Simulation summary

TiCu₃S₄ (P4̄3m) by DFT-LDA → density of states within about 0.4 eV of the Fermi level 0.711 states/eV per atom
Zn5S2SeTe2 (Cm), I substituting for S (site 1 of 2), 1 in 6 by DFT (PBEsol) → substitution energy 1.92 eV
monoclinic MoTe₂ by DFT-LDA → density of states within about 0.4 eV of the Fermi level 0.378 states/eV per atom
AgGaO2 (Pna21), (010) surface, 3.5 Å film by EV93 → computed smallest direct gap 1.453 eV; vs experimental value: bulk AgGaO2 (β, cristobalite structure, Pna21): band gap = 2.18 eV
NbPd₃Zn₂ (1 1 0) (P4/mmm), t_film = 8.0 Å by HSEsol → work function 4.38 eV
ScCo2NiC (P4/mmm) by SOGGA → density of states within about 0.4 eV of the Fermi level 0.683 states/eV per atom
GdPdSb, thin (101̄0)-oriented layer, film thickness ~8 Å by r2SCAN meta-GGA → work function 4.45 eV
Ba₃FeO₄ (R3̄c), neutral interstitial Ar atom, 32-atom cell, μi = μi(pure element) by r2SCAN+rVV10 → formation energy 3.54 eV
ordered Mg₀.₇₅Cd₀.₁₂₅Zn₀.₁₂₅O (C2/m), neutral O vacancy (site 3 of 4), 32-atom cell, μi = μi(pure element) by HSE06 hybrid DFT → formation energy 4.47 eV
Ag₂ZnSiO₄ (Pc), Cd atom occupying a Zn lattice site, 1-in-4 replacement by DFT (PBEsol) → computed widest gap near the Fermi level 0.331 eV, computed gap between filled and empty levels 0.331 eV
Ga₃Al₃P₄As₂ (P3m1) by DFT (PBEsol) → computed widest gap near the Fermi level 1.305 eV, computed gap between filled and empty levels 1.305 eV
beta-Ge3N4 (P63/m), (0001) surface, 7.7 Å film by HSE06 hybrid DFT → computed band gap 2.23 eV
W₃Ru (Pm3̄n), Nb atom occupying a W lattice site, 1-in-24 replacement by r2SCAN meta-GGA → substitution energy -0.49 eV
K₃CrH₆ (1 1 0) (Fm3̄m), t_film = 8.9 Å by r2SCAN+rVV10 → largest spin moment on one atom 2.343 μB
Sr₄Cu₂Al₃ (C2/m) by HSE06 hybrid DFT (remark: doubtful: it includes the strain energy of another functional's geometry) → formation energy -0.14 eV per atom
Ag₅Al₃ (P4̄m2), Ga atom occupying an Al lattice site (next to 8 Ag and 4 Al), 1-in-12 replacement by r2SCAN-L (remark: doubtful: it includes the strain energy of another functional's geometry) → substitution energy 0.15 eV
Pt₇ZnSi₂ (I4/mmm), Ni atom occupying a Pt lattice site (11-fold site), 1-in-21 replacement by DFT (PBEsol) (remark: doubtful: it relaxed to a cell whose proportions differ from the given one's by over 8%) → density of states within about 0.4 eV of the Fermi level 0.432 states/eV per atom
La₅AlSe₈ (I4̄) by DFT (PBEsol) → lattice constant a 8.961 Å, lattice constant c 8.922 Å
CsCaI3 (R-3c) by HSE06 hybrid DFT → lattice constant a 8.792 Å, lattice constant c 21.06 Å
Sc₆PAs₅ (0 1 0) (C2/m), t_film = 5.7 Å by r2SCAN+D3(BJ) → computed band gap 0.00 eV
WSiGe (Amm2) by DFT-LDA (remark: doubtful: it includes the strain energy of another functional's geometry) → formation energy 0.04 eV per atom
TiAu4Zn3 (P4/mmm), Ni substituting for Au, 1 in 16 by optB88-vdW → density of states within about 0.4 eV of the Fermi level 0.508 states/eV per atom
CaRhZn₂ (Cmcm) by r2SCAN+SOC → density of states within about 0.4 eV of the Fermi level 0.418 states/eV per atom
HfMo₂Ti₂S₅Se₅ (Cm) by r2SCAN+rVV10 → density 5.334 g/cm³, mean distance to the nearest neighbour 2.473 Å, lattice constant a 13.67 Å, lattice constant b 3.451 Å, lattice constant c 13.48 Å, β of the conventional cell 90.06 °